Simulation summary

formula  symmetry  system  method  remark  result
wet-etch step in which H$_{3}$PO$_{4}$ in water breaks the Si-N bond of the SiCN cluster model SiF$_{3}$-N(CH$_{3}$)SiH$_{3}$  -  3 additional explicit H₂O, etchant at 1 mol L⁻¹, associative reaction path  ωB97M-V/C-PCM//B3LYP-D4  this method missed its lab check  Gibbs energy of the reactant complex relative to the separated reactants (25 °C) 35.1 kJ/mol; Gibbs energy of the first transition state relative to the separated reactants (Si-O forms, 25 °C) 33.3 kJ/mol; Gibbs energy of the first intermediate relative to the separated reactants (adduct, 25 °C) 19.5 kJ/mol; Gibbs energy of the second transition state relative to the separated reactants (H transfer, 25 °C) 34.2 kJ/mol; Gibbs energy of the second intermediate relative to the separated reactants (adduct, 25 °C) -12.3 kJ/mol; Gibbs energy of the third transition state relative to the separated reactants (Si-O forms, 25 °C) 6.0 kJ/mol
monoclinic ZrO$_{2}$  -  niobium substituting for zirconium complexed with strontium substituting for zirconium, defect charge -2, electron spin 1/2, point symmetry ~C1  PBEsol on HSE06 geometries  -  net spin on all the Nb atoms 0.62 electrons; net spin on all the O atoms 0.24 electrons; net spin on all the Sr atoms 0.00 electrons; net spin on all the Zr atoms 0.14 electrons
Si(001)-(2×1) surface terminated with hydrogen except at the reaction site  -  band of the Si-H stretch of SiH3 bonded to C (2 modes per cell) at the reacting site after the step Si2H6(g) → SiH3* + SiH3* (at the two atoms of one dimer (bare Si and bare C)), cell area 2.4 nm²  PBEsol  not checked against measurements; the product may have lower forms; rough, from few k-points  infrared intensity (per cell, summed over both in-plane directions) 180 km/mol
the Σ13 (001) twist grain boundary in fcc Ir  -  -  PBEsol + Landauer transport  the same calculation in r2SCAN missed its lab check  specific resistance 0.610 fΩ m²; mean electron reflection probability 55.5 %; Landauer conductance per area 0.9100 ×10¹⁵ S/m²
wurtzite AlN  -  beryllium substituting for aluminum complexed with a nitrogen vacancy, charge -1, spin 1/2, about Cs symmetry, nucleus: N with 4 Al at 1.88 to 1.91 Å, 1.91 Å from the atom with the most spin, mean of 2 alike  HSE06  -  net p spin on the atom (in its PAW sphere) 0.014 electrons
aqueous OH⁻ cleavage transition state of the Sc-O bond in the Sc(OH)F(H$_{2}$O)-OSc(OH)$_{2}$(H$_{2}$O) cluster model of Sc$_{2}$O$_{3}$  -  3 further explicit waters, etchant at 1 mol/L, hydrolysis; at this point: Sc-O breaks  B3LYP-D4/C-PCM  -  magnitude of the imaginary frequency 74 cm-1
HfN  Fm$\bar{3}$m  random substitution of nitrogen by fluorine, mean over directions with stationary atoms, defect-to-lattice-site ratio 12.0:100, or 24% of the nitrogen positions  PBEsol + Kubo-Greenwood  the lattice partly rebuilt itself on relaxing; a cell changed shape, which a film might not allow  residual resistivity 157 μΩ cm; residual resistivity per defect concentration 13 μΩ cm per % of sites
amorphous oxide of In and Zn in the atomic ratio 1:3  -  Zn atom (bonded to 4 O; 3.48 Å from the defect) at an O vacancy with one H 4.1 Å away (charge -1; as H on metal; the missing O was bonded to 1 In and 3 Zn; the metals nearest to the vacant site are In at 1.4 Å, Zn at 1.8 Å, Zn at 2.1 Å, Zn at 2.7 Å and Zn at 3.3 Å)  r2SCAN  such values missed their lab check; a learned potential made the glass; it may ionize in a larger cell; metals trap two of the electrons, and in HSE06 such forms are almost never as stable as charge +1; the sign means little, as η is near 1  quadrupole coupling C_Q of ⁶⁷Zn -27.7 MHz; field-gradient asymmetry η 0.91
reaction AlH3(N(CH3)3)* → AlH3* + N(CH3)3* on Al-terminated θ-CuAl2(001) precovered with 2.2 hfac per nm²  -  1.83 nm² cell, hfac: hexafluoroacetylacetonate  rev-vdW-DF2  this method missed its lab check on clean surfaces' barriers; the surface itself rearranges; the layer rearranges into a lower form than its reference; the layer has a lower arrangement that the search missed; counts from the reactant's rearranged layer; the search may have missed a lower arrangement of the layer; no saddle, and the path may rise further  energy of the proposed path's top above the adsorbed reactant 0.94 eV
one Nb atom on a perfect, vacancy-free 1T-PtS$_{2}$ ML sheet (freestanding)  -  -  r2SCAN+rVV10  not checked against measurements; a trap on the path costs more to leave  barrier to pass through the sheet from where it lands 2.02 eV
4H-SiC  -  arsenic substituting for silicon complexed with hydrogen at an interstitial site, quasi-cubic (k) Si site, total magnetic moment 0 μB for q = +2 and 1 μB for q = +1, metastable configuration for q = +2  HSE06  one charge is never the lowest (negative U); the pair isn't bound at some charges; one vibration describes it poorly; from an extrapolated curve; such values missed their lab check  Huang Rhys factor (charge +1, from the geometry of charge +2) 18
shorted FeCAP made of (001)-oriented Pca21 HfO$_{2}$ and Ir(111) electrodes  -  t$_{FE}$ = 8 cation layers, Ir (fcc) strained to the FE, abrupt interfaces, single domain, P referenced to Fm-3m fluorite  r2SCAN+rVV10  not checked against measurements; the electrode is strained by up to 6.4%  out-of-plane electric field in the film (negative if it opposes the polarization) 1.6 MV/cm
amorphous Si$_{52}$N$_{56}$H$_{16}$ (a model of Si-rich SiN:H at 13 at.% H concentration)  -  reaction Si-H + H2 → Si-H + H2 of one molecule with one Si-H bond, for the bond with the lowest-energy transition state found  r2SCAN+rVV10  barely checked against measurements; the glass is a bond-switching model; probably about 0.2 eV too low, to judge by coupled cluster on molecules  activation barrier (from the molecule's lowest state beside the bond) 1.90 eV
solid C2H9B3Cl2N4 (SMILES CN(C)B1NB(Cl)NB(Cl)N1)  -  molecular crystal, space group P-1, 4 formula units per primitive cell  rev-vdW-DF2  this method missed its lab check on differences between like compounds; melting and decomposition are ignored; a very soft mode may overstate the entropy and pressure; this functional's sublimation energies depend on the pseudopotentials  log10 of the vapor pressure in Pa (25 °C) -0.9; log10 of the vapor pressure in Pa (50 °C) 0.4; log10 of the vapor pressure in Pa (100 °C) 2.4; log10 of the vapor pressure in Pa (150 °C) 4.0; sublimation temperature at a vapor pressure of 1 Torr 364 K
hydroxylated (0001) surface of hexagonal La$_{2}$O$_{3}$ with 10.0 OH groups per nm²  -  reaction O-H* + ZnEt2 → O-ZnEt* + C2H6 (first ligand exchange), 1.20 nm² surface cell  transition-state theory on HSE06-D3(BJ)//r2SCAN+rVV10  r2SCAN+rVV10 missed its lab check on barriers  log10 of the rate constant of crossing the barrier in s⁻¹ (from the adsorbed state, 100 °C) 1.0; log10 of the rate constant of crossing the barrier in s⁻¹ (from the adsorbed state, 200 °C) 3.4; log10 of the rate constant of crossing the barrier in s⁻¹ (from the adsorbed state, 300 °C) 4.9; log10 of the rate constant of crossing the barrier in s⁻¹ (from the adsorbed state, 400 °C) 5.9
β-Si$_{3}$N$_{4}$ (0001) surface without adsorbates  -  C atom (bonded to F and 2 C, and to N of the surface) of intact adsorbed hexafluorobutadiene, 0.67 nm⁻² coverage  PBEsol ΔSCF on r2SCAN+rVV10 geometries  its lab check passed, but had no case like this; the surface is metastable, as it has a lower form; at best metastable, as a reacted form is lower  core-level C 1s binding energy (from the vacuum level of the adsorbate-free surface, calibrated to one measured line) 294.76 eV